First-principles data

Compound, Space group, Functional, Film k at 365 nm, Film n at 365 nm
Sc2ZrRu3, No. 164, "r2SCAN, with independent particles", 2.55, 3.79
Y2Al3Ge, No. 166, "r2SCAN, with independent particles", 3.26, 2.60